{"formula": "bixbyite indium oxide", "case": "pair made of Mo substituting for In and Si substituting for In, charge +2, spin 1, on the In site with 6 O at a mean 2.19 Å and the In site with 6 O at a mean 2.19 Å, about C1 symmetry, nucleus: In with 6 O at 2.16 to 2.33 Å, 3.41 Å from the atom with the most spin", "xc": "PBEsol on HSE06 geometries", "indium-115 quadrupole coupling constant eQV_zz/h [MHz]": 169, "∫(ρ↑ − ρ↓) dV over the atom's Voronoi cell [electrons]": 0.013}
{"formula": "InGaZnO4 (IGZO)", "sg": "P2/m, no. 10", "case": "Re substituting for Ga, Ga and Zn ordered in rows, charge +2, spin 1, about Cs symmetry, nucleus: In with 6 O at 2.13 to 2.25 Å, 3.69 Å from the atom with the most spin, mean of 2 alike", "xc": "HSE06", "remark": "the sign means little, as η is near 1", "indium-115 quadrupole coupling constant eQV_zz/h [MHz]": 157, "quadrupole asymmetry parameter": 0.95}